Calculated properties

## Ni4CuSn2Sb (I4/mmm)
GGA-PBEsol results
remark: without LO-TO splitting
highest-frequency Γ mode without LO–TO splitting: 240 cm-1

## Ag3Cd (Pm-3m), on the lattice of Ag3In
WC results
density of electronic states g(E) within roughly 0.2 eV on either side of the Fermi level: 0.279 states/eV per atom

## Rb2LiAgBr2Cl2 (Pmm2)
vdW-DF3-opt1 results
computed electronic band gap: 2.20 eV

## BaMgAg2Al (I-4m2), -1% uniaxial strain along [110]
vdW-DF-cx results
computed electronic band gap: 0.00 eV

## BaCaSc4O8 (F-43m)
evGW0@r2SCAN results
computed minimum direct band gap: 6.418 eV

## NbW3Se6Te2 (P-6m2), -1.6% uniaxial strain along [1-100]
HSE06+D3(BJ) results
computed electronic band gap: 0.00 eV

## Hf2N2Se (P6_3/mmc)
GGA-PBEsol results
G_H: 79.21 GPa
isotropic Young's modulus in the Voigt–Reuss–Hill (VRH) scheme: 206.2 GPa
elastic modulus C11: 287.6 GPa
elastic modulus C12: 157.2 GPa
elastic modulus C13: 101.2 GPa

## CoRh2Se4 (C2/m), +1.8% shear strain between [001] and [010]
GGA-PBEsol results
density of electronic states g(E) within roughly 0.2 eV on either side of the Fermi level: 0.692 states/eV per atom
spin polarization near the Fermi level: -16.43 %
largest single-site spin moment (m_max): 0.555 Bohr magnetons
ΔE vs. the undeformed cell: 0.784 meV per atom
shear stress component: 0.805 GPa

## Ca3Ga3Sn2VO14 (P321)
HSE06 results
strong-absorption onset (α = 10 μm⁻¹): 3.648 eV
reflectance at 589 nm: 11.80 %
refractive index n (λ = 589 nm): 2.047
refractive index n (λ = 193 nm): 2.047
extinction coefficient κ (λ = 193 nm): 0.695

## La3CeCu2O8 (Amm2)
SevenNet-0 (machine-learned potential) results
atomic volume: 14.2 Å³ per atom

## LaLuCu2O5 (Cm)
GGA-PBEsol results
density of electronic states g(E) within roughly 0.2 eV on either side of the Fermi level: 0.318 states/eV per atom

## AuCu3-type UAl3, +2.25% uniaxial strain along [001], other dimensions held
HSE06 results
remark: not the ground state
magnetic moment: 0.71 μB/atom

## GdNiAl4Ge2 (R-3m)
optPBE-vdW results
remark: doubtful: it includes the strain energy of another functional's geometry
ΔH_f: -0.53 eV per atom

## CoNiPt2 (P-6m2)
SOGGA results
atomic volume: 12.9 Å³ per atom

## Ni (Fm-3m), +0.75% uniaxial strain along [111]
TPSS results
magnetic moment: 0.65 μB/atom
expt.: unstrained Ni (fcc, Fm-3m): saturation moment per atom 0.61 μB

## HfZrTa4Mo2C6 (Pm), -0.75% biaxial strain in the (010) plane
HSE06 results
atomic volume: 12.2 Å³ per atom